First-principles data

We ran PBEsol on r²SCAN geometries on Crᵢ migration in CoSi₂ in Fm-3m and found that its transition-state chromium magnetic moment is 1.57 μB.

We ran RPBE on r²SCAN geometries on vacancy-mediated migration of Cr in Re in P6₃/mmc (on the Re sublattice, in a pair with one Re vacancy) and found that its transition-state chromium magnetic moment is 0 μB.

We ran PBEsol on r²SCAN geometries on an added Cr atom in NiSi in Pnma (on a Ni site, having kicked out the Ni atom) and found that its Cr magnetic moment is 0.38 μB.